{"formula": "Li-Zr-Pd compound LiZrPd₆", "sg": "Fm3̄m", "xc": "r²SCAN", "magnetic moment [μB/atom]": 0.00}